Within DLPNO-CCSD(T)/CBS//B3LYP-D4 plus ωB97M-V/SMD solvation, the reaction HCl + SiF(OH)2(OSiH3) → SiH3(OH) + SiFCl(OH)2 in aqueous solution (solutes in molecular (undissociated) form, 1 M in pure water, implicit solvation only) (remark: checked against only a few measurements) is found to have a ΔG_rxn at 25 °C of 23.3 kJ mol⁻¹.
the reaction CH3C(O)OOH + SiH(OH)(SiH3)2 → CH3COOH + SiH(OH)(SiH3)(OSiH3) in aqueous solution (solutes in molecular (undissociated) form, 1 M in pure water, implicit solvation only) was studied in ωB97M-V/C-PCM//B3LYP-D4 (remark: checked against only a few measurements), where its ΔG_rxn at 25 °C equals -530.8 kJ mol⁻¹.
Within PBE0-D3(BJ)/SMD//B3LYP-D4, the reaction HCl + Si(OH)(NHSiH3)3 → SiH3(NH2) + SiCl(OH)(NHSiH3)2 in aqueous solution (solutes in molecular (undissociated) form, 1 M in pure water, implicit solvation only) (remark: checked against only a few measurements) is found to have a ΔG_rxn at 25 °C of -31.5 kJ mol⁻¹.
the reaction Si(OH)3(CH3) + NH2OH → CH4 + Si(OH)3(ONH2) in aqueous solution (solutes in molecular (undissociated) form, 1 M in pure water, implicit solvation only) was studied in LC-ωPBE-D3(BJ)/SMD//B3LYP-D4 (remark: checked against only a few measurements), where its ΔG_rxn at 25 °C equals -78.8 kJ mol⁻¹.